Formula & Space group & System & Functional & Remark & Fermi contact term for ⁶⁹Ga [MHz] & Anisotropic part (A∥ − a$_{iso}$)/2 of the ⁶⁹Ga hyperfine interaction [MHz] \\
\hline
β-Ga$_{2}$O$_{3}$ & C2/m & N$_{O}$-S$_{O}$ complex, charge 0, spin 1/2, on the O site with 3 Ga at a mean 1.91 Å and the O site with 3 Ga at a mean 1.87 Å, about C1 symmetry, nucleus: Ga with 2 O at 1.82 to 1.84 Å, 1 N at 1.86 Å and 1 S at 2.19 Å, 1.86 Å from the atom with the most spin & DFT-HSE06 & this charge is never the stable one; the isotropic part lacks core polarization & -132 & 2.68 \\
zinc-blende GaP & F-43m & Ti on Ga's site, charge -1, spin 1, about Td symmetry, nucleus: Ga with 4 P at 2.35 to 2.36 Å, 7.72 Å from the atom with the most spin, mean of 12 alike & DFT-HSE06 & the isotropic part lacks core polarization & 1.77 & 0.07 \\
wurtzite GaN & P63mc & Sn on Ga's site next to a vacancy of N, charge +1, spin 1/2, about C1 symmetry, nucleus: Ga with 3 N at 1.92 to 1.94 Å, 3.4 Å from the atom with the most spin & PBEsol on HSE06 geometries & the isotropic part lacks core polarization & 426 & 25.3 \\
zinc blende GaAs & - & Pt$_{Ga}$ defect, charge -2, spin 1/2, about Cs symmetry, nucleus: Ga with 4 As at 2.44 to 2.48 Å, 4.02 Å from the atom with the most spin, mean of 2 alike & r²SCAN on HSE06 geometries & the isotropic part lacks core polarization; in a test radical the isotropic part was over 25% off the all-electron value & 44.9 & 3.42 \\